First-principles data

## niobium gallium germanide Nb₄GaGe (P4/mcc, No. 124)
HSE06 results
remark: doubtful: it includes the strain energy of another functional's geometry
formation energy: -0.42 eV/atom

## Zr₄Ag₃Pd₅Sn₄ intermetallic (P-43m, No. 215)
MACE-MPA-0 (machine-learned potential) results
formation energy: -0.50 eV/atom

## Ba₂AuZn₃ intermetallic (Fmmm, No. 69), neutral barium vacancy (V_Ba) (next to 4 Au and 8 Zn), 36 atoms per supercell
HSE12s results
density of states within about 0.4 eV of the Fermi level: 0.618 states/eV per atom

## ordered Al₂Ge₀.₅Si₀.₅O₅ (Amm2, No. 38), neutral oxygen vacancy (V_O) (site 1 of 6), 48-atom supercell, referenced to the pure elements
LAK results
remark: doubtful: it includes the strain energy of another functional's geometry
formation energy: 6.44 eV

## UTcC2 (Pnma)
PBEsol+SOC results
density of states within about 0.4 eV of the Fermi level: 1.151 states/eV per atom

## NaNpCO5 (Pmn21), (100) surface, 4.9 Å film
HSEsol results
electron affinity: 2.00 eV

## beryllium hydride BeH₂ (I-42d, No. 122), neutral interstitial oxygen (Oᵢ), 48-atom supercell, referenced to the pure elements
r2SCAN+D3(BJ) results
formation energy: -4.08 eV

## vanadium platinum boride VPtB (Cmcm, No. 63), (1 0 0) slab, 9.3 Å thin film
PBEsol results
work function: 4.89 eV

## ordered In₀.₅Ga₀.₅Se₀.₈₇₅Te₀.₁₂₅ (Pm, No. 6)
MS-PBEl results
remark: doubtful: it includes the strain energy of another functional's geometry
formation energy: -0.47 eV/atom

## uranium molybdenum carbide UMoC₂ (Pnma, No. 62), (1 0 0) slab, 11.2 Å thin film
r2SCAN+D3(BJ)-ATM results
surface energy: 3.71 J/m2

## Fe₂Cu₂Ba₃O₅Se₂ (Fmmm, No. 69), copper-site zinc (Zn_Cu), site fraction 1/4
r2SCAN results
remark: not the ground state
density of states within about 0.4 eV of the Fermi level: 0.176 states/eV per atom
spin polarisation near the Fermi level: -77.05 %
net spin moment of the cell: 18.86 μB
largest spin moment on one atom: 3.784 μB

## ZnCu₂SiS₂Se₂ (Fmm2, No. 42), silicon-site boron (B_Si), site fraction 1/4
HSE06 results
calculated widest gap near the Fermi level: 2.040 eV
calculated gap between filled and empty levels: 0.000 eV

## cerium titanium germanide CeTiGe (P4/nmm, No. 129)
PBEsol results
volume: 20.7 Å³/atom

## cesium thallium bromide Cs₂Tl₃Br₅ (C2/m, No. 12), thallium-site zinc (Zn_Tl) (6-fold site), site fraction 1/9
PBEsol results
substitution energy: 1.59 eV

## titanium tungsten nitride TiWN₂ (P3m1, No. 156), neutral titanium vacancy (V_Ti) (site 2 of 2), 32-atom supercell, referenced to the pure elements
r2SCAN+SOC results
formation energy: 2.82 eV

## molybdenum ruthenium silicide MoRu₂Si (P4/mmm, No. 123), (1 1 0) slab, 4.0 Å thin film
HSE06 results
calculated band gap: 0.00 eV